DFT results

When an In atom (bonded to 6 O at 2.10 to 2.52 Å) in a-InGaZnO$_{4}$ cooled at a rate of 270 × 10¹² K/s (defect-free, quenched sample 5) is calculated with r²SCAN with semicore states (remark: such values missed their lab check, which had only other elements; a learned potential made the glass), the quadrupole coupling C_Q of ¹¹⁵In is 226 MHz.